Computed values

Calculations on the (110) B2 PdAl surface (4.4 Å thin film) with PBE yield a ⟨d<sub>NN</sub>⟩ of 2.604 angstrom, a distance between the top and bottom atomic planes of the slab of 2.139 angstrom and a shortest nearest-neighbor distance of 2.604 angstrom. Calculations on CuTeBr (Fddd) with rev-vdW-DF2 yield a computed band gap of 0.8 eV. Experimentally, CuTeBr (I41/amd) has an optical gap of 1.4 eV (single crystal, 298 K, spectral reflectance). With MACE-MPA-0 (machine-learned potential), we obtain for orthorhombic Ru<sub>2</sub>CoNi (Pmmm) a Voigt–Reuss–Hill shear modulus of 132.1 GPa, a Young's modulus (Voigt–Reuss–Hill average) of 339.5 GPa, a Voigt-Reuss-Hill Poisson ratio ν<sub>VRH</sub> of 0.286, a polycrystalline P-wave velocity of 6.420 km/s, an aggregate shear-wave velocity V<sub>S</sub> of 3.517 km/s and a θ<sub>D</sub> from the mean sound velocity of 503.9 K. With vdW-DF, we obtain for the (11-20) surface of Ga2PSb (R3m) (4.1 Å film) an ionization potential of 5.1 eV. With SevenNet-l3i5 (machine-learned potential), we obtain for the (010) monoclinic SnGeS<sub>2</sub> surface (Cm) (7.8 Å thin film) a surface formation energy of 0.2 J/m^2. Calculations on Hg substituting for Al in Li2PdAl (F-43m) (1 in 8) with PBE yield an average DOS within approximately ±0.4 eV of the Fermi level of 0.381 states/eV per atom. Calculations on a neutral Ge-on-W antisite (next to 10 Si) in W4GeSi7 (Amm2) (24-atom cell, from the pure elements) with r2SCAN (remark: doubtful: it includes the strain energy of another functional's geometry) yield a defect formation enthalpy ΔH<sub>f</sub> of 6.0 eV. With PBE+U+D3(BJ), we obtain for rhombohedral InCu<sub>3</sub>O<sub>2</sub> (R-3m) (remark: doubtful) an average DOS within approximately ±0.2 eV of the Fermi level of 0.027 states/eV per atom.